When a substitutional Pd impurity at the Zr site in HZO (space group Cmmm) is calculated with r²SCAN (remark: the spin is unsure), the local moment on the Pd atom (charge -2, in its PAW sphere) is 1.40 μB and the local moment on the Pd atom (charge -3, in its PAW sphere) is 0.81 μB.